{"formula": "MgCd3SeTe3", "sg": "Amm2", "case": "S substituting for Se, 1 in 4", "xc": "r2SCAN meta-GGA", "substitution energy [eV]": 0.02}
{"formula": "CeMo2CSi2", "sg": "P4/mmm", "case": "Al substituting for Si, 1 in 8", "xc": "r2SCAN meta-GGA", "substitution energy [eV]": 0.59}
{"formula": "Ni", "sg": "Fm-3m", "case": "V substituting for Ni, 1 in 27", "xc": "MACE-MPA-0 (machine-learned potential)", "substitution energy [eV]": -0.91}
{"formula": "W3Ga", "sg": "Pm-3n", "case": "lead substitutional on gallium (Pb_{Ga}), substituted fraction x = 1/8", "xc": "DFT (PBEsol)", "substitution energy [eV]": 2.98}